Computed values

| Compound | Symmetry | System | Theory | Remark | Result |
|---|---|---|---|---|---|
| one W atom on free-standing monolayer 1H-WS2 with a vacancy of one W and three of its S neighbours (cut from the upper face) | - | - | r²SCAN+rVV10 | not checked against measurements; the top is a crossing of two electronic states; assumes that the spin changes freely; leaving the opening costs more | barrier to pass through the sheet from where it lands (from above) 0.01 eV; barrier to pass through the sheet from where it lands (from below) 0.97 eV |
| fragmentation SiBrCH3(a) → CH3(a) + SiBr(a) on (210)-oriented TiSi with silicon termination (axis convention b < c < a) | - | - | harmonic transition-state theory on optB88-vdW//rev-vdW-DF2 | the same calculation in rev-vdW-DF2 missed its lab check on barriers | log10 of the forward rate constant in s⁻¹ (200 °C) 0.9; log10 of the forward rate constant in s⁻¹ (300 °C) 3.1; log10 of the forward rate constant in s⁻¹ (400 °C) 4.6; log10 of the backward rate constant in s⁻¹ (300 °C, per site at unit coverages) 9.5 |
| Cl in place of one Ru atom 2.1 Å below the Al/Ru-terminated RuAl(110) surface | - | - | rev-vdW-DF2 | - | height of Cl above the clean surface's top atoms -2.48 Å; displacement of Cl from the lattice site 0.36 Å; distance from Cl to the nearest Al 2.51 Å; distance from Cl to the nearest Ru 2.69 Å; Bader charge of Cl -0.89 e; largest displacement of a host atom 0.22 Å |
| decomposition of adsorbed Al(CH3)Br to adsorbed AlBr and adsorbed CH3 on the Mo(321) surface | - | - | rev-vdW-DF2 | further bonds break past the saddle | Al-C distance in the transition state (breaking bond) 2.70 Å; magnitude of the transition state's imaginary frequency (rigid slab) 86 cm-1; net Bader charge on the adsorbate in the transition state -0.14 e; zero-point correction to the forward barrier -0.01 eV |
| ordered Ge0.25Si0.75 | No. 115 | C interstitial defect (C_i), ordered alloy | HSE06 | - | distance from the C atom to its nearest neighbour, Si (charge +1) 1.78 Å; distance from the C atom to its nearest neighbour, Si (charge 0) 1.74 Å; distance from the C atom to its nearest neighbour, Si (charge -1) 1.77 Å |
| surface reaction CH3CNCH2* → CH3CNCH* + H* on the Ni-terminated δ-Ni2Si(100) surface (axes b < a < c) | - | - | rev-vdW-DF2 | not checked against measurements | reaction energy (each species adsorbed separately) 0.44 eV |
| the gas-phase reaction Zr(nPr)(OMe)3 → ZrH(OMe)3 + propene | - | - | r²SCAN-D4//PBE0-D3(BJ) | not checked against measurements | activation enthalpy at 298 K (one step) 116.3 kJ/mol |
| freestanding (111)-oriented monoclinic Hf0.5Zr0.5O2 (P21/c) thin film with a thickness of 8 cation layers | - | Hf and Zr alternating plane by plane, 4 surface O swapped for 2 F apiece on each side of a cell of area 49 Å² | r²SCAN+rVV10 | not checked against measurements | mean bond length in cation layer 7 (counted from the face with the higher vacuum level) 2.135 Å; mean bond length in cation layer 8 (counted from the face with the higher vacuum level) 2.094 Å |
| polar o-phase (Pca21) ZrO2 (111) film with 4 layers of metal ions and vacuum on both sides | - | polar axis [001], positive face: F⁻ added, negative face: O → F, 1 each per 46 Å² | PBEsol on r²SCAN+rVV10 geometries | not checked against measurements | surface energy (mean of both faces, relative to the crystal and free HF and H2O at 0 K) 0.77 J/m²; energy relative to the bulk monoclinic (P21/c) phase and free HF and H2O at 0 K 327.8 meV per cation; energy of the crystal that it was cut from relative to the bulk monoclinic (P21/c) phase 52.3 meV per cation; energy change from the bare film (per pair of charges put on the faces, taking up HF and giving off H2O, negative if favorable) -2.798 eV; vacuum level at the polarization's positive face minus that at its negative face 0.27 eV |
| regular indium-oxygen bond near the interface of amorphous Al2O3 on amorphous InGaZnO4 | - | 2.0 Å into the amorphous InGaZnO4 from interface 1, total charge 0, reaction: among the atoms of In-O + HF, a step that breaks In-O, In-O, In-O, In-O, Zn-O, O-Al and O-H and forms In-O, In-O, In-F, In-O, O-Al, O-Al and O-H | HISS | one path at one site in one model; may include a change elsewhere in the stack; not checked against measurements | reaction energy (final less initial state) -0.73 eV |
| the reaction Al(CH3)2(Cp)* → Al(CH3)2* + (Cp)* on Al/Ir-terminated IrAl(110) | - | - | harmonic transition-state theory on rev-vdW-DF2 | this method missed its lab check on barriers | log10 of the forward rate constant in s⁻¹ (200 °C) 7.5; log10 of the forward rate constant in s⁻¹ (300 °C) 8.6; log10 of the forward rate constant in s⁻¹ (400 °C) 9.4; log10 of the backward rate constant in s⁻¹ (300 °C, per site at unit coverages) 9.2; log10 of the reaction probability per collision from the gas (300 °C) 0.0 |
| reaction SiHBr2* → SiBr2* + H* on Si-terminated ZrSi2(021) (axes c < a < b) | - | - | harmonic transition-state theory on optB88-vdW//rev-vdW-DF2 | the same calculation in rev-vdW-DF2 missed its lab check on barriers | log10 of the forward rate constant in s⁻¹ (200 °C) 9.3; log10 of the forward rate constant in s⁻¹ (300 °C) 10.0; log10 of the forward rate constant in s⁻¹ (400 °C) 10.5; log10 of the backward rate constant in s⁻¹ (300 °C, per site at unit coverages) 6.5 |
| gaseous GeCl4 | - | name: germanium tetrachloride | binary-encounter-Bethe (BEB) theory on Hartree-Fock orbitals with an ωB97M-V threshold | not checked against measurements | total electron-impact ionization cross section at 15 eV 1.32 Å²; total electron-impact ionization cross section at 20 eV 4.91 Å²; total electron-impact ionization cross section at 30 eV 9.84 Å²; total electron-impact ionization cross section at 50 eV 13.8 Å²; total electron-impact ionization cross section at 70 eV 14.5 Å²; total electron-impact ionization cross section at 100 eV 14.0 Å² |
| w-GaN:Sc with Sc at 50% of cation sites, filling adjacent (0001) cation layers successively | - | Ga24Sc24N48 cell at its equilibrium lattice parameters | r²SCAN+rVV10 | - | density 4.630 g/cm³; effective polar phonon frequency (perpendicular to c) 531 cm-1; effective polar phonon frequency (along c) 492 cm-1 |
| Ge | - | Sb at a substitutional site (Sb_Ge), under the most favourable growth conditions for the dopant, Δμ_Sb = 0 eV and Δμ_Ge = 0 eV relative to the elemental phases | r²SCAN with HSE06 band edges + a hydrogenic model with r²SCAN's band mass | an unsure finite-size correction; not checked against measurements | formation energy with Fermi level at valence band top (charge 0) 1.09 eV |
| tetragonal (P42/nmc) HfO2 with Ce on 37.5% of the cation sites | - | stress-free, one quasi-random Hf20Ce12O64 cell | r²SCAN+rVV10 | the tetragonal cell is distorted, and is tetragonal only on average | mean Born effective charge of Ce 5.48 e; mean Born effective charge of Hf 5.41 e; mean Born effective charge of O -2.72 e |